W2N3 (Cm)
functional: r2SCAN
B_0: 287 GPa